crystal & space group & system & method & remark & result \\
\hline
InGaZnO$_4$ (amorphous, low density, 5.53 g/cm³) & - & In atom (neighbours O at 2.06, 2.19, 2.24 and 2.32 Å; H at 1.73 Å; nearest metal Zn at 2.94 Å; 1.73 Å from the defect) at an O vacancy holding one H (charge +1; as H on metal; the missing O was bonded to 3 Ga and 1 Zn; nearest metals Ga at 2.1 Å, Zn at 2.2 Å, Ga at 2.4 Å, Ga at 2.5 Å and Ga at 3.1 Å) & HSE06 on r2SCAN geometries & such values missed their lab check, which had only other elements; a learned potential made the glass; the structure isn't a minimum in HSE06 & quadrupole coupling C_Q of ¹¹⁵In -329 MHz; field-gradient asymmetry η 0.61 \\
amorphous oxide with a metal composition of In:Ga:Zn = 4:2:3 & - & In atom (neighbours O at 2.05, 2.12, 2.14, 2.18 and 2.53 Å; nearest metal Zn at 3.13 Å; 2.11 Å from the defect) at an O vacancy (charge +1; the missing O was bonded to 1 In, 1 Ga and 1 Zn; nearest metals Ga at 1.7 Å, Zn at 1.9 Å, In at 2.1 Å, In at 3.2 Å and Ga at 3.3 Å) & LAK on r2SCAN geometries & a learned potential made the glass; this form is never the stable one in HSE06 & net s spin on the atom (in its PAW sphere) -0.001 electrons; net p spin on the atom (in its PAW sphere) 0.004 electrons; net d spin on the atom (in its PAW sphere) 0.009 electrons \\
atomic O adsorbed on bare wurtzite ZnO(10-10) & - & coverage 0.75 per nm² & r2SCAN+rVV10 & a bond of the surface opens & net Bader charge on the adsorbate -0.57 e; vacuum level shift on adsorption 0.28 eV; magnitude of the adsorbate's Hirshfeld spin moment 0.00 μB \\
Be$_{17}$Hf$_2$ & R-3m, rhombohedral & structure optimized with r2SCAN & r2SCAN + Boltzmann transport with a constant mean free path & this method missed its lab check; the bands' parts of the mean Hall coefficient nearly cancel, so unequal scattering could change even its sign & ordinary weak-field Hall coefficient at 295 K (negative if electron-like) (field along a) 2.80 ×10⁻¹⁰ m³/C; ordinary weak-field Hall coefficient at 295 K (negative if electron-like) (field along c) 2.06 ×10⁻¹⁰ m³/C; ordinary weak-field Hall coefficient at 295 K (negative if electron-like) (averaged over directions) 2.55 ×10⁻¹⁰ m³/C \\
C$_2$H$_2$/Ir(111) adsorption system & - & - & rev-vdW-DF2 & this method missed its lab check on binding energies & harmonic free energy of adsorption at 10 Pa (200 °C) -1.78 eV; harmonic free energy of adsorption at 10 Pa (300 °C) -1.51 eV; harmonic free energy of adsorption at 10 Pa (400 °C) -1.26 eV \\
breaking of the Hf-O bond in a cluster model of HfO$_2$, Hf(OH)$_3$-OHf(OH)$_3$, on reaction with HF$_2$⁻ in the aqueous phase & - & 1 M etchant, 2 more waters treated explicitly, bond from the metal to the incoming group forms first & ωB97M-V/C-PCM//B3LYP-D4 & this method missed its lab check; the metal has fewer neighbors than in many solids, so may react far more easily than its film; the metal may hold too few waters; ωB97M-V's barriers on metals are below measured ones; forms with a further bridge, which can be much lower, were left out & Gibbs energy barrier at 25 °C (largest rise from the reactants or any minimum reached first) 73.6 kJ/mol; log10 of the Eyring rate per bond in s⁻¹ (25 °C, 1 mol/L of etchant) -0.1 \\
Ru monomer on W(110) with a quarter of the first-layer atoms replaced by Au & - & - & r2SCAN+rVV10 & the adatom is metastable, as it's lower once it enters or rearranges the surface; the added element's arrangement is assumed & energy change on exchange with a surface atom -0.624 eV \\
breaking of the Si-O bond in a cluster model of SiO$_2$, Si(OH)$_2$F-OSi(OH)$_3$, on reaction with OH⁻ in the aqueous phase & - & associative pathway, 6 additional explicit waters, etchant concentration 1 mol/L & B3LYP-D4/C-PCM & this method missed its lab check & Gibbs energy rise at 25 °C (between the two points that set ωB97M-V's barrier) 38.0 kJ/mol \\
Co & P63/mmc & free-standing 0.4 nm thick (0001) film, 2 atomic layers, 300 K, current along [11-20] & PBEsol & not checked against measurements & ballistic conductance per width (Fermi level shifted by -0.2 eV) 7.32 G₀/nm; ballistic conductance per width (Fermi level shifted by -0.1 eV) 7.10 G₀/nm; ballistic conductance per width (Fermi level shifted by +0.1 eV) 6.49 G₀/nm; ballistic conductance per width (Fermi level shifted by +0.2 eV) 6.25 G₀/nm \\
interstitial H in amorphous In-Ga-Zn oxide (In:Ga:Zn = 2:3:1) & - & - & HSE06 & a learned potential made the glass; probably too shallow; leaves out levels buried in the valence band & standard deviation over sites of the filled Kohn-Sham level of H (charge -1) 0.22 eV \\
NbSi$_2$ & P6$_2$22, hexagonal & randomly distributed substitutional Si on Nb sites, 17% of Nb sites, equivalent to 5.8 per 100 total lattice sites & r2SCAN on PBEsol geometries & many defects may have changed form on relaxing & density of states at the Fermi level 0.30 states/(eV atom) \\
CH$_3$NCH$_2$* on Al/Rh-terminated RhAl(110) & - & - & optB88-vdW//rev-vdW-DF2 & the same calculation in rev-vdW-DF2 missed its lab check & adsorption energy (negative if bound) -1.32 eV; formation energy (against CH4(g), NH3(g) and H2(g)) 1.73 eV \\